In-Zn-O in the amorphous phase (In:Zn at. ratio 1:2), O atom (neighbours Zn at 1.89 Å (which has 4 O), Zn at 1.90 Å (4 O), In at 2.19 Å (5 O); 3.12 Å from the defect) at an O vacancy (charge 0; the missing O was bonded to 2 In and 2 Zn; nearest metals Zn at 1.5 Å, Zn at 1.6 Å, In at 2.3 Å, In at 2.6 Å and Zn at 2.9 Å), 1 eV broadening, energy scale calibrated to ZnO's measured peak / r²SCAN with a full core hole (remark: not checked against measurements; a learned potential made the glass) / O K-edge XANES peak height (absolute cross section, peak 1 of 3): 0.99 Mb / O K-edge XAS peak cross-section (peak 2 of 3): 0.59 Mb / oxygen K-edge X-ray absorption cross section at peak 3 of 3: 0.51 Mb
ordered Hf0.5Zr0.5O2 (space group Pc, no. 7), substitutional aluminum on the hafnium site complexed with substitutional tantalum on the hafnium site, polar orthorhombic phase, Hf and Zr in alternate (001) planes, charge +1, spin 1/2, about C1 symmetry, nucleus: O with 1 Al at 1.96 Å, 1 Hf at 2.05 Å and 1 Zr at 2.19 Å, 2.41 Å from the atom with the most spin / r²SCAN on HSE06 geometries / electric quadrupole interaction constant eQV_zz/h of O-17: -2.03 MHz / Voronoi spin population of the atom: 0.179 electrons
clean β-Ga2O3(010) slab, ordered monolayer of the phosphonic acid C8H19O3P (R-PO(OH)2 → RPO3H* + H*, R = octyl, H* on a surface anion), 2.91 molecules per nm², 2 per cell / BEEF-vdW on rev-vdW-DF2 geometries (remark: not checked against measurements; the uncoated surface has a lower, rebuilt form; protons moved, so the layer isn't quite the equation's product; includes a rearrangement of the surface) / reaction energy per molecule relative to the uncoated surface and gas-phase molecules (negative = favorable): -3.66 eV
SiO2 (space group P41212), α-cristobalite structure, in shear on (010) along [100], other stresses relaxed / DFT (r2SCAN) / normal strain εn across the shear plane at γ = 1.4%: 0.0 % / normal strain εn across the shear plane at γ = 3.5%: -0.1 % / normal strain εn across the shear plane at γ = 7%: -0.3 % / normal strain εn across the shear plane at γ = 10.5%: -0.6 % / normal strain εn across the shear plane at γ = 14%: -1.1 % / normal strain εn across the shear plane at γ = 17.5%: -1.8 %
amorphous In-Ga oxide (In:Ga = 1:5), O atom (bonded to 3 Ga; 2.68 Å from the defect) at an O vacancy with one H 2.9 Å away (charge -1; as H on metal; the missing O was bonded to 4 Ga; the metals nearest to the vacant site are Ga at 1.4 Å, Ga at 1.5 Å, Ga at 2.4 Å, Ga at 3.5 Å and Ga at 3.8 Å) / DFT (r2SCAN) (remark: such values missed their lab check; a learned potential made the glass; metals trap two of the electrons, and in HSE06 such forms are almost never as stable as charge +1) / C_Q (e²qQ/h) of ¹⁷O: 5.48 MHz / η (EFG): 0.33
monoclinic HfO2(010) between W(110) electrodes with 5.6 more O per nm², O atom (bonded to 2 Hf at 1.95 to 1.99 Å and 1 W at 2.15 Å; 2.0 Å from the defect's centre; 2.2 Å into the monoclinic HfO2(010) from the electrode's outer plane) at an O vacancy (3.9 Å into the monoclinic HfO2(010) from the electrode's outer plane) in a stack / PBEsol ΔSCF on r²SCAN geometries (remark: atoms' shifts narrowly missed their lab check; one small model of the interface; includes a wider rearrangement of the stack; the oxide's binding energies are probably too high) / O 1s XPS peak position in binding energy (EF = 0, calibrated to one measured peak): 530.95 eV
the reaction Rh(EtCp)(chd)* → Rh(chd)* + (EtCp)* on Rh(211), chd: 1,3-cyclohexadiene / harmonic transition-state theory on RPBE//rev-vdW-DF2 (remark: an adsorbate's ring lies on the surface, and has nearly left its metal; DFT didn't follow the whole path; the saddle is mainly another motion than the bond's breaking) / 200 °C forward rate constant, log10(k/s⁻¹): 12.6 / 300 °C forward rate constant, log10(k/s⁻¹): 12.7 / 400 °C forward rate constant, log10(k/s⁻¹): 12.8
surface reaction CH3* + O* ⟶ CH2* + OH* on the Ir(100) slab / harmonic transition-state theory on optB88-vdW//rev-vdW-DF2 (remark: the same calculation in rev-vdW-DF2 missed its lab check on barriers) / log10 of the backward rate constant in site⁻¹ s⁻¹ at 300 °C and unit coverages: 3.4
C (carbon) (space group Fd-3m, no. 227), substitutional nitrogen complexed with substitutional sulfur, charge 0, spin 1/2, about Cs symmetry / DD-PBE0 on HSE06 geometries (remark: this charge is never the stable one) / summed spin population Σρ(C): 0.72 electrons / summed spin population Σρ(N): 0.02 electrons / summed spin population Σρ(S): 0.26 electrons
rhombohedral perovskite lanthanum aluminum oxide, zinc diffusing interstitially, path: the lowest for long-range travel, charge +2 / DFT (r2SCAN) (remark: rough, as the host's stress is far from linear; not checked against measurements) / migration volume (positive if pressure raises the barrier): 3.7 Å^3 / ∂Em/∂ε_biax in the (001) plane, tensile strain positive: -227 meV/% / lowest (signed) strain coefficient of the migration energy among orientations, under uniaxial tension along [100]: -323 meV/% / largest (most positive) strain coefficient of the migration energy among orientations, under uniaxial tension along [100]: 85 meV/%
monoclinic HfO2 (space group P21/c), Ca on Hf's site next to F on O's site, charge 0, spin 1/2, on the O site with 3 Hf at a mean 2.08 Å, about C1 symmetry, nucleus: O with 2 Hf at 2.04 to 2.12 Å, 1 O at 2.13 Å and 1 Ca at 2.35 Å, with the most spin / DD-PBE0 on HSE06 geometries (remark: this charge is never the stable one) / ¹⁷O isotropic hyperfine coupling constant: -44.0 MHz / A_dip(¹⁷O) (A∥ = A_iso + 2A_dip): -96.2 MHz / electric quadrupole interaction constant eQV_zz/h of O-17: -10.5 MHz / Voronoi spin population of the atom: 0.605 electrons
amorphous In-Ga-Zn oxide (In:Ga:Zn = 1:2:1), O atom (bonded to 1 In, 1 Ga and 1 Zn; 3.25 Å from the defect) at interstitial H (charge -1; as a hydroxyl; nearest metals Ga at 2.3 Å, Ga at 2.4 Å, In at 2.5 Å, Ga at 2.6 Å and In at 2.9 Å) / DFT (r2SCAN) (remark: such values missed their lab check; a learned potential made the glass; metals trap two of the electrons, and in HSE06 such forms are almost never as stable as charge +1; includes a lasting rearrangement of the glass; the sign means little, as η is near 1) / C_Q (e²qQ/h) of ¹⁷O: -4.50 MHz / η (EFG): 0.94
BN (space group F-43m), Co on B's site, net spin 1 μB at charge +1 and 2 μB at charge 0 / DD-r²SCAN (remark: such values missed their lab check) / lattice relaxation energy in charge state +1, starting from the relaxed structure of charge state 0: 0.49 eV / Huang–Rhys S of the final charge state +1 after a vertical transition at the geometry of charge state 0: 5.6 / ħω_eff, charge state q = +1, along the +1/0 configuration coordinate: 72 meV / lattice relaxation energy in charge state 0, starting from the relaxed structure of charge state +1: 0.56 eV / Huang–Rhys S of the final charge state 0 after a vertical transition at the geometry of charge state +1: 6.1 / ħω_eff, charge state q = 0, along the +1/0 configuration coordinate: 78 meV
alpha-cobalt metal, vanadium–vacancy pair moving on the cobalt sublattice, path: the lowest for long-range travel / RPBE (remark: a rival form or path lies close; this method missed its lab check) / activation energy for migration under hydrostatic strain, volume change -1.5%: 0.919 eV / activation energy for migration under hydrostatic strain, volume change +1.5%: 0.844 eV / migration energy at -2% biaxial strain in the (001) plane: 0.930 eV / migration energy at +2% biaxial strain in the (001) plane: 0.810 eV / activation energy for migration in the most favorable orientation, uniaxially stressed along [100] to -1% strain: 0.845 eV / activation energy for migration in the most favorable orientation, uniaxially stressed along [100] to +1% strain: 0.844 eV
Cu (copper) (space group Fm-3m, no. 225), atomic B adsorbate on the (100)-oriented surface, unreconstructed, with the step along [011], on the vicinal (9 -1 1) surface with terraces 11.4 Å wide, one B per 7.6 Å of step, with B at the step, bonded to 2 Cu of the step's foot and 2 Cu of the terrace / r²SCAN+rVV10 on rescaled PBEsol geometries (remark: not checked against measurements) / ΔE vs. lowest-energy terrace site: -0.04 eV
wurtzite beryllium monoxide, substitutional platinum on the beryllium site / DFT (r2SCAN) (remark: this charge state isn't settled) / Bader charge on Pt for defect charge state q = +2: 1.46 e / Bader charge on Pt for defect charge state q = 0: 0.82 e